{"formula": "Yb-doped m-Hf0.5Zr0.5O2 (P21/c), 18.8 cat% Yb, with 4.69% compensating O vacancies", "case": "stress-free, one quasi-random Hf13Zr13Yb6O61 cell", "xc": "r2SCAN+rVV10", "remark": "the monoclinic phase is strongly distorted", "mean Z* of Yb [e]": 3.85, "mean Z* of Hf [e]": 5.07, "mean Z* of Zr [e]": 5.13, "mean Z* of O [e]": -2.55}